First-principles data

PBEsol on HSE06 geometries predicts that the P-H pair (P_Si–H_i) in quartz (silicon dioxide) (P3221, No. 154) (charge +1, spin 1/2, about C1 symmetry, nucleus: O with 1 P at 1.51 Å and 1 Si at 1.65 Å, 1.51 Å from the atom with the most spin) (remark: this charge is never the stable one) has a ¹⁷O isotropic hyperfine coupling constant of -54.9 MHz, a ¹⁷O anisotropic HFCC A_aniso (A∥ = A_iso + 2A_aniso) of -18.4 MHz, a nuclear quadrupole coupling constant of ¹⁷O of -7.02 MHz and a site spin magnetisation (Voronoi-cell integration) of 0.105 electrons.